[GGA-PBEsol] Fe₄Ni (No. 69), (010) slab, 7.8 Å film: net spin moment = 2.14 μB per atom
[GGA-PBE] LiCuSn2 (P-3m1), (11-20) surface, 4.2 Å film: vacuum work function = 4.27 eV